formula; symmetry; theory; enthalpy of formation [eV atom⁻¹]; measured
chalcopyrite zinc germanium arsenide; -; AM05; -0.1; formation enthalpy = -73.2 kJ/mol
cubic BaB₆ (barium hexaboride); Pm3̄m; revPBE+D3; -0.4; formation enthalpy = -79.6 kcal/mol (298 K)